Formula, System, Functional, Remark, "Electronic adsorption energy ΔE_ads, exothermic negative [eV]"
PCl3 adsorbed on OH-terminated amorphous SiO2 (4.1 OH nm⁻²), "intact molecule, surface coverage 0.69 nm^-2", r²SCAN+rVV10, "this method missed its lab check; one small patch, and a learned potential made the glass; the surface is metastable, as it has a lower form", -0.63